DFT results

| Compound | Symmetry | System | Functional | Remark | Ionisation energy [eV] |
|---|---|---|---|---|---|
| Li₁₂Na₃RbGe₄O₁₆(130) surface | I4/m, #87 | - | r²SCAN | - | 3.42 |
| Ga₄SrO₇(111) surface | C2/c, #15 | - | r²SCAN | - | 5.88 |
| BaSb₂O₆(0001) surface | P3̄1m, #162 | - | r²SCAN | - | 4.64 |
| Sn₃Ba₄O₁₀(010) surface | Cmce, #64 | - | r²SCAN | - | 4.47 |
| Bi2O3 | P-421c | (101) surface | r²SCAN | - | 5.00 |
| GaCd₂AgO₄(101) surface | I4̄2m, #121 | - | r²SCAN | - | 5.81 |
| CaSi₂B₂O₈(11̄0) surface | P1̄, #2 | - | r²SCAN+rVV10 | - | 6.27 |
| BiErO₃(001) surface | Ibca, #73 | - | r²SCAN | 4f levels left out | 3.90 |
| KSbP2S6 | P21 | (10-1) surface | r²SCAN | - | 6.27 |
| BaYCuS3 | Cmcm | (130) surface | r²SCAN+rVV10 | - | 4.05 |
| Ga₃AgAs₂Te₂(001) surface | P4̄m2, #115 | - | r²SCAN+rVV10 | - | 4.49 |
| In₂ZnGeN₄(010) surface | Pc, #7 | - | r²SCAN | - | 5.26 |